Formula & Space group & Method & DOS at the Fermi level [per eV per atom] \\
\hline
HfGa2 & Imma & r2SCAN & 0.18 \\
Zn$_2$Mg$_4$Y & No. 136 & r2SCAN & 0.42 \\
Li$_2$Rb$_3$F$_6$ & No. 69 & r2SCAN & 0.37 \\
ditantalum silicide & No. 140 & r2SCAN & 0.47 \\
Pt$_3$MgB & No. 5 & r2SCAN & 0.27 \\
Fe$_8$ZrSc$_3$ & No. 160 & r2SCAN & 0.28 \\
AlGa$_2$Sc$_6$ & No. 189 & r2SCAN & 0.51 \\
MoTa$_7$ & No. 65 & r2SCAN & 1.10 \\
Zn$_3$MnLa$_2$Ge$_4$ & No. 115 & r2SCAN & 0.38 \\
NiCaAs & No. 194 & r2SCAN & 0.63 \\
AlZnAg$_2$S$_4$ & No. 82 & r2SCAN & 0.79 \\
AuPd$_9$Sc$_2$ & No. 123 & r2SCAN & 0.87 \\
Zr2ZnSi & P21/m & r2SCAN & 0.60 \\
Rh$_5$Co & No. 10 & r2SCAN & 1.11 \\
Ni$_2$TaSe$_3$ & No. 11 & r2SCAN+rVV10 & 0.47 \\
Ga$_2$Ag$_3$Ba & No. 191 & r2SCAN & 0.63 \\
NiZr$_3$Sb$_7$ & No. 62 & r2SCAN & 0.27 \\
CoTa$_3$N & No. 2 & r2SCAN & 0.67 \\
ZnCu$_{14}$Pt & No. 38 & r2SCAN & 0.26 \\
Tl$_5$Pu$_4$Li & No. 123 & r2SCAN & 1.09 \\
Au$_3$Cu & No. 139 & r2SCAN & 0.26 \\
GaNiRh$_2$ & No. 123 & r2SCAN & 0.49 \\
AgCu$_2$Y$_2$ & No. 65 & r2SCAN & 0.67 \\
Al$_3$CoZr$_3$Si$_2$ & No. 189 & r2SCAN & 0.44 \\